When the gas-phase oxidative-addition pathway from CoCl2 + HCl to CoHCl3 is calculated with CCSD(T)//ωB97X-D3(BJ) (remark: the same calculation in ωB97M-V missed its lab check on transition metals' reaction enthalpies; spin-contaminated; a large T1 diagnostic; a species has a lower, rearranged form), the 298 K reaction enthalpy is 171.2 kJ mol⁻¹.
We ran HSE06 on r2SCAN+rVV10 geometries on La,Ta-codoped polar orthorhombic Hf0.5Zr0.5O2 (Pca2₁) with 12.5% La and 12.5% Ta on the cation sites (stress-free, single Hf12Zr12La4Ta4O64 special quasirandom structure, collective polarization reversal through the Pbcm intermediate with oxygen crossing the cation planes) (remark: not checked against measurements; the polar phase is strongly distorted) and found that its energy barrier to polarisation reversal, ΔEb is 162.7 meV per formula unit.
When c-[C(CHC)CCHCHCH]* + O* → c-[C(CHC)CCCHCH]* + OH* on Ir(111) is calculated with r2SCAN+rVV10//rev-vdW-DF2 (remark: the same calculation in rev-vdW-DF2 missed its lab check), the activation energy relative to the separately adsorbed reactants is 1.67 eV.
We ran DFT-r2SCAN on Si migration by the interstitial mechanism in rutile GeO2 (P42/mnm) (path: the lowest for long-range travel along one line, charge +4) (remark: not checked against measurements) and found that its diffusion barrier at -1.5% volume change under isotropic (hydrostatic) strain is 0.802 eV, its diffusion barrier at +1.5% volume change under isotropic (hydrostatic) strain is 0.829 eV, its activation energy for migration under -2% biaxial strain in the (001) plane is 0.717 eV, its activation energy for migration under +2% biaxial strain in the (001) plane is 0.835 eV, its Em under [100] uniaxial stress at -1% strain (most favourable orientation) is 0.921 eV and its Em under [100] uniaxial stress at +1% strain (most favourable orientation) is 0.934 eV.
We ran harmonic transition-state theory on RPBE//rev-vdW-DF2 on the reaction SiF3(a) → SiF2(a) + F(a) on δ-Ni2Si(100), Ni termination, b < a < c axis convention and found that its lg(k_fwd/s⁻¹) at 200 °C is 2.6, its lg(k_fwd/s⁻¹) at 300 °C is 4.4, its lg(k_fwd/s⁻¹) at 400 °C is 5.7 and its 300 °C reverse rate constant per site at unit coverages, log10(k/s⁻¹) is 9.3.
We ran LAK + Boltzmann transport with a constant mean free path on CoIn3 (P42/mnm) (r2SCAN structure) (remark: the same calculation in r2SCAN missed its lab check; the mean Hall coefficient's sign depends on the scattering that is assumed) and found that its ordinary low-field Hall coefficient RH for B ∥ a at 295 K (negative for electrons) is 7.27 ×10⁻¹⁰ m³/C, its normal Hall coefficient at 295 K in a weak magnetic field parallel to c (negative for n-type conduction) is -8.44 ×10⁻¹⁰ m³/C and its direction-averaged ordinary low-field Hall coefficient RH at 295 K (negative for electrons) is 2.03 ×10⁻¹⁰ m³/C.
We ran CCSD(T)//ωB97X-D3(BJ) on gaseous PO2F (name: fluorodioxophosphorus) (remark: not checked against measurements) and found that its ionisation energy (vertical) is 13.17 eV, its first adiabatic ionization energy is 12.81 eV, its electron affinity at the fixed neutral geometry is 0.61 eV, its adiabatic EA is 1.90 eV and its vertical photodetachment energy of the anion is 3.15 eV.
When pseudomorphic Pd on Pt(100) is calculated with r2SCAN+rVV10 (remark: this method missed its lab check on wetting), the energy released per atom on forming the first monolayer from free gas-phase atoms (positive if exothermic) is 4.64 eV.
When a free pair of neutral neon and germanium atoms (lowest-energy spin-unrestricted solution found) is calculated with scalar-relativistic r2SCAN, the ⟨S²⟩ at 0.15 Å is 0.00, the ⟨S²⟩ at 0.2 Å is 0.00, the ⟨S²⟩ at 0.25 Å is 2.01, the ⟨S²⟩ at 0.3 Å is 2.01, the ⟨S²⟩ at 0.35 Å is 2.00 and the ⟨S²⟩ at 0.4 Å is 2.00.
We ran ωB97X-D3(BJ) on the gas-phase reaction HfCpCl3 + Si(OH)(OSiH3)3 → Hf(OSi(OSiH3)3)Cl3 + CpH (second reactant: a molecular model of a lone silanol; surface modeled: silica) and found that its Hf–C bond distance (reacting bond, first reactant) is 2.47 Å, its Mayer bond order (MBO) of the reactive Hf–C bond in the first reactant is 1.82, its Hirshfeld charge of Hf in the first reactant is 0.56 e, its d(H–O) of the reacting bond in the second reactant is 0.96 Å and its MBO(H–O) for the reacting bond in the second reactant is 0.93.
When a F_{i} center in alpha-Ti (P63/mmc) (in the energetically most favorable arrangement on its migration route) is calculated with RPBE (remark: the same calculation in PBEsol missed its lab check), the minimum principal component of the elastic dipole tensor (positive = expansive) is 4.2 eV, the median of the three elastic dipole tensor eigenvalues (positive when the crystal tends to expand) is 4.2 eV and the P1 (elastic dipole principal values ordered P1 ≥ P2 ≥ P3, positive for dilatation of the crystal) is 6.3 eV.
When an isolated Mo adatom on Mo(110) biaxially stretched by 3% is calculated with transition-state theory on r2SCAN+rVV10 (remark: not checked against measurements), the per-path rate constant for hopping in the lowest-barrier direction at 25 °C is 110 s⁻¹, the per-path rate constant for hopping in the lowest-barrier direction at 100 °C is 13000 s⁻¹, the per-path rate constant for hopping in the lowest-barrier direction at 250 °C is 2.7e+06 s⁻¹ and the per-path rate constant for hopping in the lowest-barrier direction at 400 °C is 5.4e+07 s⁻¹.
When an Ar_{i} center in beta-SiC is calculated with r2SCAN with HSE06 band edges (remark: the carriers may be the host's own; a lower state may be missing), the maximum stable charge state, q_max is 2 e and the q_min (lowest stable charge state) is 0.00 e.
We ran DFT-PBEsol on the (201) boundary between rutile SnO2 grains tilted symmetrically about [010] (remark: from thin grains and few k-points, so it can be tenths of an eV off; the two grains' band edges are offset, which narrows the gap; may depend on the cell's size) and found that its E_HOMO − E_VBM,bulk is -0.05 eV and its lowest unoccupied state relative to the bulk CB minimum is -0.10 eV.
We ran transition-state theory on HSE06-D3(BJ)//r2SCAN+rVV10 on tetrakis(dimethylamido)hafnium adsorbed on a full inhibitor layer of hexafluoroacetylacetone (enol) (bound by Hhfac + OH* → C5HO2F6* + H2O; 2.5 per nm²) on non-crystalline HfO2 with 6.7 surface OH groups per square nanometer (at a gas pressure of 10 Pa, in a 1.19 nm² simulation cell) (remark: not checked against measurements; one patch of a glass that a learned potential made; with estimated vibrations) and found that its lg θeq for molecular adsorption at 250 °C, with no reactions considered is -10.5.
We ran transition-state theory on CCSD(T)//PBE0-D3(BJ) on the gas-phase reaction As(vinyl)3 → AsH(vinyl)2 + C2H2 (remark: not checked against measurements) and found that its base-10 logarithm of the high-pressure limiting rate constant (in s⁻¹) at 200 °C is -25.7, its base-10 logarithm of the high-pressure limiting rate constant (in s⁻¹) at 300 °C is -18.9 and its base-10 logarithm of the high-pressure limiting rate constant (in s⁻¹) at 400 °C is -14.2.
When MgIn3 (Pm-3m) (r2SCAN-relaxed structure) is calculated with DFT-r2SCAN, the ballistic conductance per unit area across the (001) plane is 0.767 ×10¹⁵ S/m², the ballistic conductance per unit area across the (110) plane is 0.782 ×10¹⁵ S/m² and the ballistic conductance per unit area across the (111) plane is 0.764 ×10¹⁵ S/m².
We ran BEEF-vdW on rev-vdW-DF2 geometries on an ordered monolayer of the thiol C6HF5S (R-SH → RS* + H*, R = pentafluorophenyl, H* on a surface anion) on bare Cu2O(111) surface (packing density 3.23 molecules/nm², 2 per supercell) (remark: not checked against measurements; a non-stoichiometric surface may be more stable; the molecules pull a cation off the surface, and may etch it) and found that its SAM formation energy per molecule vs the unfunctionalized surface and gas-phase precursor (negative if exothermic) is -1.89 eV.
We ran r2SCAN on r2SCAN+rVV10 geometries on the reaction Ta-O + HF → Ta-F + H-O of one molecule with one Ta-O bond in amorphous Ta2O5 (mean over 2 typical bonds) (remark: barely checked against measurements; a learned potential made the glass; probably about 0.2 eV too low, to judge by coupled cluster on molecules; the search is unsure in glasses with a metal; many such bonds gave no path; the molecule may have easier ways to react; at some sites the attacked bond doesn't fully break; at some sites a higher saddle may lie on the way) and found that its transition-state energy relative to the gas-phase molecule and pristine glass is 1.52 eV.
We ran r2SCAN on HSE06 geometries on the (Zn_{Si}–Zn_{Si}) defect complex in diamond cubic Si (charge 0, spin 1, about D3d symmetry, nucleus: Si with 4 Si at 2.36 Å, 4.42 Å from the atom with the most spin, mean of 6 alike) (remark: the ground state is unsure; probably depends on the cell's size; the isotropic part lacks core polarization) and found that its isotropic hyperfine constant a(²⁹Si) is 0.52 MHz and its axial spin-dipolar term b of the ²⁹Si A-tensor (A∥ = a_iso + 2b) is -0.26 MHz.
When the reaction O-H* + Mo(MeCp)(CO)2(NO) → O-Mo(CO)2(NO)* + MeCpH (Mo(MeCp)(CO)2(NO) = dicarbonyl(methylcyclopentadienyl)(nitrosyl)molybdenum) on non-crystalline TiO2 with 4.1 surface OH groups per square nanometer (1.46 nm² periodic slab model) is calculated with optB88-vdW//r2SCAN+rVV10 (remark: not checked against measurements; one patch of a glass that a learned potential made), the reaction energy to the adsorbed products, relative to the separated reactants is -0.77 eV, the reaction energy from the separated reactants to the separated products is 0.45 eV and the energy cost of desorbing the volatile by-product is 1.22 eV.
When the gas-phase reaction HfF4 → HfF3 + F is calculated with r2SCAN-D4//PBE0-D3(BJ) (remark: not checked against measurements), the ΔH_298K of reaction is 662.4 kJ mol⁻¹.
When a Cu_{i} center in rhombohedral BaTiO3 (R3m) is calculated with DD-RSH-CAM, the nearest-neighbor Cu-O distance (charge state +3) is 1.80 Å, the nearest-neighbor Cu-O distance (charge state +2) is 1.91 Å and the nearest-neighbor Cu-O distance (charge state +1) is 2.03 Å.
When an O atom (bonded to 2 In and 1 Ga; to 2 In and 2 Ga without the defect; 3.34 Å from the defect) at an O vacancy (charge +2; the missing O was bonded to 1 In, 2 Ga and 1 Zn; nearest metals Ga at 2.4 Å, Zn at 2.5 Å, In at 2.5 Å, Ga at 2.8 Å and Ga at 3.6 Å) in amorphous In-Ga-Zn-O (In:Ga:Zn = 1:2:1) is calculated with HSE06 on r2SCAN geometries (remark: such values missed their lab check; a learned potential made the glass), the electric quadrupole coupling constant C_Q of the O-17 nucleus is -1.93 MHz.